Computed values

Q: What does r2SCAN give for an O interstitial (O_i) in TaW7 (space group Im-3m) (remark: sensitive to the k-mesh)?
A: The single-atom oxygen binding energy in the host is -0.30 eV.